compound & space group & case & method & remark & isotropic hyperfine coupling constant of ¹⁷⁷Hf [MHz] & dipolar ¹⁷⁷Hf hyperfine coupling constant T (A∥ = a$_{iso}$ + 2T) [MHz] \\
\hline
monoclinic hafnium(IV) oxide & - & Mg$_{Hf}$–Li$_{i}$ center, charge 0, spin 1/2, about C1 symmetry, nucleus: Hf with 7 O at 2.08 to 2.25 Å, 2.25 Å from the atom with the most spin & PBEsol on HSE06 geometries & this charge is never the stable one; the isotropic part lacks core polarization & -10.7 & -0.40 \\
ordered Hf$_{0.5}$Zr$_{0.5}$O$_{2}$ & Pc & Ag$_{Hf}$ defect, polar orthorhombic phase, Hf and Zr in alternate (001) planes, charge 0, spin 1/2, about C1 symmetry, nucleus: Hf with 8 O at 2.04 to 2.69 Å, 2.69 Å from the atom with the most spin & DD-PBE0 on HSE06 geometries & hardly checked against measurements for such a metal; the isotropic part lacks core polarization & -8.44 & -0.40 \\